Simulation summary

PBE+D3 predicts that the (11-20) surface of CuPt-ordered InGaSb2 [R3m] (9.1 Å film) has an ionization energy of 4.6 eV.
rSCAN predicts that PbSnTe2 [Pmma, orthorhombic] has a density of states within about 0.4 eV of the Fermi level of 0.102 states/eV per atom.
PBEsol gives S_B in Th3B2C3 [P2/m, monoclinic] (1 in every 8 substituted) a density of states within about 0.4 eV of the Fermi level of 0.350 states/eV per atom.
r2SCAN predicts that TiNbO4 [Pmn21, orthorhombic] has a density of states within about 0.4 eV of the Fermi level of 0.399 states/eV per atom.
MACE-MPA-0+D3(BJ) (machine-learned potential) gives neutral V_N (next to 1 Ga and 3 In) in GaInN2 [P3m1, trigonal] (36-atom supercell, referenced to the pure elements) a defect formation energy of 1.2 eV.
PBEsol predicts that MgTa2O6 [Amm2, orthorhombic] has an elastic Debye temperature of 236.6 K.
GFN1-xTB (tight binding) gives PbSi11 [P3m1, trigonal] a density of states within about 0.4 eV of the Fermi level of 0.192 states/eV per atom.
PET-OMat-S (machine-learned potential) predicts that neutral Nb_Al (next to 8 Al, 3 Nb and 1 Ta) in TaNbAl6 [C2/m, monoclinic] (24-atom supercell, referenced to the pure elements) has a defect formation energy of 1.4 eV.
LDA predicts that a nanosheet of SnSi3H (outermost H replaced by Cl) has an electron affinity of 5.2 eV.
PET-OMat-S (machine-learned potential) predicts that PtNiSi2 [Pmn21] has an energy of formation of -0.6 eV/atom.
PBEsol predicts that the (110) surface of LuReNiAl [F-43m] (8.9 Å film) has a work function of 3.2 eV.
PBE predicts that a film with its surfaces parallel to the (001) planes of Co2Ni2Cu (thickness t ≈ 12 Å (ordered-cell indices), Pt substitution at the outermost Co sites) has a work function of 5.4 eV.